## RuPt3 [I4/mmm]
hybrid DFT (HSE06) results
energy of formation: 0.02 eV per atom

## MgCd2S2Se [I-4m2], (001) plane strained biaxially by +1.6%
PET-MAD-S 1.6 (machine-learned potential) results
volume: 25.7 Å³ per atom

## Li2CdGeSe2Te2 [Fmm2], (010) plane strained biaxially by +1%
PET-OMat-S+D3(BJ) (machine-learned potential) results
volume: 27.1 Å³ per atom

## K4InBr5 [I4/m]
DFT (r2SCAN) results
theoretical band gap: 3.29 eV